{"compound": "orthorhombic Ca2CdSb2", "space_group": "Cmc2_1", "system": "(100)-oriented surface, 9.2 Å thick film", "method": "HSE12+SOC", "electron affinity [eV]": 3.1}
{"compound": "AlB2-type yttrium diboride", "space_group": "P6/mmm", "system": "Pt on the Y site (Pt_Y), 1 in every 18 substituted", "method": "LDA", "density of states within about 0.4 eV of the Fermi level [states/eV per atom]": 0.329}
{"compound": "tetragonal Hf3Pd5", "space_group": "P4/mmm", "system": "(110)-oriented surface, 9.6 Å thick film", "method": "HSE06", "calculated band gap [eV]": 0.0}
{"compound": "tetragonal ordered Si0.5Ge0.5", "space_group": "P-4m2", "system": "C on the Ge site (C_Ge) (next to 2 Ge and 2 Si), 1 in every 32 substituted", "method": "HSE06", "lattice constant a [Å]": 3.901, "lattice constant c [Å]": 11.03, "mean distance from the doped site to its 4 nearest neighbours [Å]": 2.044, "change in volume per atom [%]": -2.038}
{"compound": "rhombohedral ordered CrTa0.5Nb0.5C2", "space_group": "R-3m", "system": "(11-20)-oriented surface, 7.7 Å thick film", "method": "HSE06", "density of states within about 0.2 eV of the Fermi level [states/eV per atom]": 0.263, "spin polarisation near the Fermi level [%]": 29.91, "largest spin moment on one atom [μB]": 2.671}
{"compound": "tetragonal K2MgH4", "space_group": "I4/mmm", "system": "(001)-oriented surface, 13.4 Å thick film", "method": "r2SCAN", "ionization energy [eV]": 3.8}
{"compound": "monoclinic Ti2Nb4Ni9", "space_group": "Cm", "method": "r2SCAN", "mean distance from Ti to its 12 nearest neighbours [Å]": 2.661, "mean distance from Nb to its 12 nearest neighbours [Å]": 2.674}
{"compound": "hexagonal Mg3Y3Ir2Au", "space_group": "P-62m", "method": "LDA", "density of states within about 0.4 eV of the Fermi level [states/eV per atom]": 0.627}
{"compound": "monoclinic Na2IrO4", "space_group": "C2/m", "method": "r2SCAN", "formation energy [eV/atom]": -1.3}
{"compound": "Al8Sb3P5", "space_group": "C2", "method": "r2SCAN", "volume [Å³/atom]": 25}
{"compound": "monoclinic ordered Sn0.25Ge0.5Si0.25SeS", "space_group": "P2", "method": "MS1", "formation energy [eV/atom]": -0.4}
{"compound": "MgLaPt", "space_group": "P4/nmm", "system": "(100) surface, 6.3 Å film", "method": "HSE06", "work function [eV]": 3.2}